First-principles data

According to r²SCAN-L, Ba2MnMoO6 (space group Fm-3m, No. 225) (at a pressure of 10 GPa) has a calculated bandgap of 0.00 eV.
At the DFT-r2SCAN level, Pb4SnS4Te (space group I4mm) (-0.5% uniaxial strain along [100]) shows a calculated bandgap of 0.66 eV.
At the DFT-HSE06 level, ordered Sn0.2Ge0.8Se (space group C2/m, No. 12) (-1% [100] uniaxial strain) shows a calculated bandgap of 0.00 eV.
At the DFT-HSE06 level, ScZrP2 (space group P4/mmm, No. 123) shows a calculated bandgap of 0.00 eV.
According to DFT-HSE06, Ti3SiB (space group Cmcm, No. 63) (at a pressure of 6 GPa) has a calculated bandgap of 0.00 eV.
At the TASK level, RbLiRhF6 (space group P312, No. 149) shows a calculated bandgap of 0.00 eV.
According to BLYP, Mn4Ir3PtSn4 (space group P-43m) (spins parallel) has a calculated bandgap of 0.00 eV.
At the HSE06+D3 level, C26H8F4N4S2 (space group P2_1/c, No. 14) shows a calculated bandgap of 0.76 eV.
According to HISS, Nb3TiB2Sn2 (space group P3m1, No. 156) has a calculated bandgap of 0.00 eV.
According to HSEsol, Sc3CrHf3N8 (space group R-3m, No. 166) has a calculated bandgap of 0.00 eV.
At the HSEsol level, Sc2PdSb3 (space group P-4m2, No. 115) ((001) in-plane biaxial strain of +0.75%) shows a calculated bandgap of 0.00 eV.
At the HSE06+D3 level, Al2SeSCl2 (space group Pm, No. 6) (under uniaxial strain of +2.4% in the [010] direction, other dimensions fixed) shows a calculated bandgap of 4.53 eV.